Relaxed structures from a DFT study of the aqueous cleavage of the Si-N bond of Si(CH3)3-NHSiH3 (a cluster model of SiCN) by F⁻ with NH4⁺; 3 further explicit waters, its parts already together

They can include metastable forms and fragments. Learned potentials proposed many of the starting structures.

The reactants' complex (3 C, 1 F, 23 H, 2 N, 3 O and 2 Si atoms, singlet), relaxed in B3LYP-D4 in a continuum of water:
34
pbc="F F F"
C -0.049 -1.851 -0.211
Si -0.782 -0.805 1.151
C 0.501 -0.403 2.451
C -2.227 -1.683 1.952
N -1.303 0.705 0.406
Si -2.246 1.949 1.148
F 0.922 1.16 -3.088
N 1.281 1.855 -0.567
O 2.691 -0.698 -2.763
O -1.524 0.387 -2.633
O 3.371 -0.099 -0.171
H -0.808 -2.109 -0.967
H 0.355 -2.791 0.201
H 0.772 -1.321 -0.718
H 0.093 0.277 3.217
H 1.384 0.079 2.002
H 0.835 -1.322 2.96
H -2.688 -1.058 2.736
H -1.902 -2.626 2.423
H -3.006 -1.922 1.209
H -1.485 0.602 -0.605
H -1.991 3.253 0.48
H -3.715 1.705 1.091
H -1.857 2.048 2.576
H 0.408 1.557 -0.082
H 2.073 1.259 -0.252
H 1.476 2.84 -0.368
H -1.523 -0.58 -2.678
H 2.247 -1.554 -2.852
H 1.981 -0.013 -2.934
H -0.586 0.654 -2.84
H 1.148 1.693 -1.606
H 3.157 -0.414 -1.086
H 2.999 -0.772 0.419

The products' complex (3 C, 1 F, 23 H, 2 N, 3 O and 2 Si atoms, singlet), relaxed in B3LYP-D4 in a continuum of water:
34
pbc="F F F"
C -2.007 -0.96 -1.106
Si -0.904 0.061 -2.194
C -0.448 -0.803 -3.771
C -1.559 1.777 -2.461
N 0.625 -1.463 1.326
Si 1.751 -2.229 0.238
F 0.522 0.256 -1.359
N -1.214 1.375 2.312
O 3.031 1.61 2.283
O 0.838 2.239 0.687
O 1.906 -0.581 3.654
H -1.572 -1.954 -0.914
H -2.983 -1.103 -1.599
H -2.183 -0.463 -0.139
H 0.261 -0.202 -4.364
H 0.01 -1.784 -3.566
H -1.35 -0.969 -4.383
H -1.74 2.284 -1.499
H -2.516 1.734 -3.009
H -0.855 2.386 -3.05
H -0.146 -2.055 1.644
H 2.849 -1.274 -0.037
H 1.169 -2.679 -1.053
H 2.288 -3.423 0.938
H 0.224 -0.592 0.976
H -1.768 2.138 2.708
H -0.852 0.835 3.101
H -1.87 0.766 1.817
H 2.278 1.848 1.692
H 2.683 0.86 2.813
H 0.826 1.625 -0.066
H 0.078 1.931 1.27
H 1.418 -0.926 2.855
H 1.212 -0.266 4.254

An intermediate (3 C, 1 F, 23 H, 2 N, 3 O and 2 Si atoms, singlet), relaxed in B3LYP-D4 in a continuum of water:
34
pbc="F F F"
C 2.116 0.448 0.074
Si 0.246 0.256 0.102
C -0.563 -1.434 -0.052
C -0.826 1.79 0.258
N 0.195 0.521 -1.998
Si 1.216 -0.476 -3.058
F 0.272 0.006 1.967
N -2.607 0.046 -2.675
O -2.064 -0.515 3.286
O 1.746 -2.077 2.941
O 1.149 2.046 3.553
H 2.593 -0.469 -0.311
H 2.422 1.28 -0.581
H 2.524 0.634 1.077
H 0.103 -2.206 0.367
H -0.83 -1.731 -1.075
H -1.484 -1.443 0.553
H -1.081 2.017 1.303
H -0.308 2.665 -0.168
H -1.765 1.662 -0.304
H -0.817 0.388 -2.255
H 2.537 0.176 -3.179
H 0.586 -0.593 -4.395
H 1.358 -1.821 -2.462
H -2.728 -0.794 -3.245
H -3.132 -0.11 -1.812
H -3.08 0.805 -3.171
H 0.392 1.513 -2.168
H -1.231 -0.331 2.802
H -2.544 -1.125 2.706
H 1.653 -2.778 2.28
H 1.212 -1.337 2.584
H 0.856 1.3 2.987
H 1.886 1.686 4.068
